a-InGaZnO₄ at a low density of 5.53 g/cm³, In atom (bonded to 6 O at 2.08 to 2.39 Å), defect-free, melt-quenched sample 6 by LAK on r2SCAN geometries (remark: such values missed their lab check, which had only other elements; a learned potential made the glass) → nuclear quadrupole interaction constant C_Q(¹¹⁵In) 213 MHz